Formula & System & Theory & Remark & Result \\
\hline
amorphous InGaZnO4 of low density (5.53 g/cm³) & In atom (bonded to 5 O at 2.04 to 2.23 Å), defect-free, quenched sample 8 & r2SCAN with semicore states & such values missed their lab check, which had only other elements; a learned potential made the glass; the sign means little, as η is near 1 & ¹¹⁵In C_Q 273 MHz \\
amorphous In-Ga-Zn oxide (In:Ga:Zn = 4:1:1) & In atom (bonded to 6 O; 3.98 Å from the defect) at an O vacancy holding one H (charge -1; as H on metal; the missing O was bonded to 2 In and 1 Ga; nearest metals In at 1.7 Å, In at 1.8 Å, In at 2.1 Å, In at 3.0 Å and In at 3.6 Å) & DFT (r2SCAN) & such values missed their lab check, which had only other elements; a learned potential made the glass; it may ionize in a larger cell; metals trap two of the electrons, and in HSE06 such forms are almost never as stable as charge +1 & ¹¹⁵In C_Q 166 MHz; EFG asymmetry parameter η 0.85 \\
amorphous In-Ga-Zn oxide (In:Ga:Zn = 2:1:1) & In atom (bonded to 5 O; 2.63 Å from the defect) at interstitial H (charge -1; as a hydroxyl; nearest metals In at 2.6 Å, In at 2.7 Å, Zn at 2.8 Å, Ga at 2.8 Å and Zn at 3.2 Å) & LAK on r2SCAN geometries & such values missed their lab check, which had only other elements; a learned potential made the glass; it may ionize in a larger cell; metals trap two of the electrons, and in HSE06 such forms are almost never as stable as charge +1; the sign means little, as η is near 1 & ¹¹⁵In C_Q -171 MHz \\
a-InGaZnO (In:Ga:Zn = 2:2:1) & In atom (bonded to 6 O; 2.46 Å from the defect) at interstitial H (charge +1; as a hydroxyl; nearest metals Ga at 2.4 Å, In at 2.5 Å, Ga at 2.5 Å, Zn at 2.6 Å and Ga at 2.9 Å) & HSE06 on r2SCAN geometries & such values missed their lab check, which had only other elements; a learned potential made the glass & ¹¹⁵In C_Q -205 MHz \\
a-In$_{2}$O$_{3}$ & In atom (bonded to 5 O; 3.91 Å from the defect) at an O vacancy holding two H (charge +2; as one H on metal and a hydroxyl; the missing O was bonded to 4 In; nearest metals In at 2.0 Å, In at 2.1 Å, In at 2.7 Å, In at 2.8 Å and In at 3.8 Å) & LAK on r2SCAN geometries & such values missed their lab check, which had only other elements; a learned potential made the glass & ¹¹⁵In C_Q 264 MHz \\
amorphous In-Ga mixed oxide with a molar In-to-Ga ratio of 3:1 & In atom (bonded to 6 O; 3.80 Å from the defect) at an O vacancy holding two H (charge 0; as two H on metals; the missing O was bonded to 3 In; nearest metals In at 1.9 Å, In at 2.1 Å, In at 2.1 Å, In at 3.7 Å and In at 3.7 Å) & LAK on r2SCAN geometries & such values missed their lab check, which had only other elements; a learned potential made the glass & ¹¹⁵In C_Q 200 MHz \\
amorphous In-Zn mixed oxide with a molar In-to-Zn ratio of 1:2 & In atom (bonded to 5 O; to 6 O without the defect; 3.19 Å from the defect) at an O vacancy (charge +2; the missing O was bonded to 3 In and 1 Zn; nearest metals In at 2.3 Å, Zn at 2.5 Å, In at 2.7 Å, In at 3.2 Å and In at 3.3 Å) & LAK on r2SCAN geometries & such values missed their lab check, which had only other elements; a learned potential made the glass & ¹¹⁵In C_Q 227 MHz \\
a-InGaZnO (In:Ga:Zn = 3:1:2) & In atom (bonded to 6 O at 2.07 to 2.36 Å), undefected host, quenched structure no. 6 & DFT (r2SCAN) & such values missed their lab check, which had only other elements; a learned potential made the glass & ¹¹⁵In C_Q 138 MHz; EFG asymmetry parameter η 0.72 \\
amorphous In-Ga mixed oxide with a molar In-to-Ga ratio of 2:1 & In atom (bonded to 7 O; 2.70 Å from the defect) at interstitial H (charge +1; as a hydroxyl; nearest metals In at 2.4 Å, In at 2.6 Å, In at 2.7 Å, In at 2.7 Å and Ga at 2.9 Å) & LAK on r2SCAN geometries & such values missed their lab check, which had only other elements; a learned potential made the glass; the sign means little, as η is near 1 & ¹¹⁵In C_Q -255 MHz \\
amorphous In-Ga-Zn oxide (In:Ga:Zn = 4:2:3) & In atom (bonded to 5 O; 3.67 Å from the defect) at an O vacancy holding one H (charge -1; as H on metal; the missing O was bonded to 3 In and 1 Zn; nearest metals In at 1.9 Å, In at 2.2 Å, In at 2.2 Å, In at 2.4 Å and Zn at 2.9 Å) & DFT (r2SCAN) & such values missed their lab check, which had only other elements; a learned potential made the glass; it may ionize in a larger cell; metals trap two of the electrons, and in HSE06 such forms are almost never as stable as charge +1 & ¹¹⁵In C_Q -78 MHz; EFG asymmetry parameter η 0.06 \\
a-InGaZnO (In:Ga:Zn = 3:1:1) & In atom (bonded to 6 O; 3.61 Å from the defect) at interstitial H (charge -1; as a hydroxyl; nearest metals In at 2.5 Å, Zn at 2.7 Å, In at 2.7 Å, In at 2.8 Å and Zn at 3.1 Å) & LAK on r2SCAN geometries & such values missed their lab check, which had only other elements; a learned potential made the glass; it may ionize in a larger cell; metals trap two of the electrons, and in HSE06 such forms are almost never as stable as charge +1 & ¹¹⁵In C_Q -135 MHz \\
amorphous In-Ga-Zn oxide (In:Ga:Zn = 5:1:6) & In atom (bonded to 6 O at 2.08 to 2.33 Å) (the lower in coupling of 2 such), defect-free, quenched sample 3 & HSE06 on r2SCAN geometries & such values missed their lab check, which had only other elements; a learned potential made the glass & ¹¹⁵In C_Q -253 MHz \\
a-InGaZnO (In:Ga:Zn = 10:1:1) & In atom (bonded to 6 O; 3.38 Å from the defect) at an O vacancy (charge +2; the missing O was bonded to 2 In and 1 Zn; nearest metals In at 2.1 Å, Zn at 2.2 Å, In at 2.6 Å, In at 3.3 Å and In at 3.4 Å) & DFT (r2SCAN) & such values missed their lab check, which had only other elements; a learned potential made the glass & ¹¹⁵In C_Q -272 MHz; EFG asymmetry parameter η 0.67 \\
a-InGaZnO (In:Ga:Zn = 5:1:3) & In atom (bonded to 6 O at 2.15 to 2.26 Å), undefected host, quenched structure no. 1 & HSE06 on r2SCAN geometries & such values missed their lab check, which had only other elements; a learned potential made the glass & ¹¹⁵In C_Q -103 MHz \\
amorphous In-Zn oxide (In:Zn = 5:1) & In atom (bonded to 5 O; 2.72 Å from the defect) at interstitial H (charge +1; as a hydroxyl; nearest metals In at 2.5 Å, In at 2.6 Å, In at 2.7 Å, In at 2.9 Å and In at 3.0 Å) & DFT (r2SCAN) & such values missed their lab check, which had only other elements; a learned potential made the glass & ¹¹⁵In C_Q 237 MHz; EFG asymmetry parameter η 0.72 \\
a-InGaZnO (In:Ga:Zn = 1:2:1) & In atom (bonded to 5 O at 2.09 to 2.39 Å), undefected host, quenched structure no. 2 & LAK on r2SCAN geometries & such values missed their lab check, which had only other elements; a learned potential made the glass & ¹¹⁵In C_Q -210 MHz \\
amorphous In-Zn mixed oxide with a molar In-to-Zn ratio of 1:1 & In atom (bonded to 6 O at 2.07 to 2.31 Å) (the lower in coupling of 2 such), undefected host, quenched structure no. 2 & HSE06 on r2SCAN geometries & such values missed their lab check, which had only other elements; a learned potential made the glass; the sign means little, as η is near 1 & ¹¹⁵In C_Q -234 MHz \\
amorphous In-Ga mixed oxide with a molar In-to-Ga ratio of 1:1 & In atom (bonded to 6 O at 2.17 to 2.24 Å), undefected host, quenched structure no. 3 & DFT (r2SCAN) & such values missed their lab check, which had only other elements; a learned potential made the glass; the sign means little, as η is near 1 & ¹¹⁵In C_Q -143 MHz; EFG asymmetry parameter η 0.97 \\
amorphous In-Ga-Zn oxide (In:Ga:Zn = 1:1:4) & In atom (bonded to 6 O; 2.67 Å from the defect) at an O vacancy (charge +2; the missing O was bonded to 1 In, 1 Ga and 2 Zn; nearest metals Zn at 1.7 Å, Zn at 2.1 Å, Ga at 2.3 Å, In at 2.7 Å and Zn at 3.1 Å) & DFT (r2SCAN) & such values missed their lab check, which had only other elements; a learned potential made the glass & ¹¹⁵In C_Q 243 MHz; EFG asymmetry parameter η 0.35 \\
a-InGaZnO (In:Ga:Zn = 1:3:2) & In atom (bonded to 5 O; 3.30 Å from the defect) at interstitial H (charge -1; as a hydroxyl; nearest metals Zn at 2.6 Å, Ga at 2.6 Å, Ga at 2.7 Å, In at 3.3 Å and In at 3.3 Å) & HSE06 on r2SCAN geometries & such values missed their lab check, which had only other elements; a learned potential made the glass; metals trap two of the electrons, and in HSE06 such forms are almost never as stable as charge +1 & ¹¹⁵In C_Q -214 MHz \\